According to ωB97M-V//ωB97X-D3(BJ), gaseous MoCl4(NEtMe)⁺ (singlet, cation of: tetrachloro(ethylmethylamido)molybdenum) (remark: the ion is at best metastable) has an E(triplet) − E(singlet) of 0.32 eV. According to RPBE//rev-vdW-DF2, the loss of one F atom from adsorbed SiF₃N(CH₃)₂ to the Co/Si-terminated CoSi(100) surface, leaving SiF₂N(CH₃)₂* and F* (remark: not checked against measurements) has a reaction energy relative to isolated adsorbed species, without coadsorbate interactions of -0.66 eV.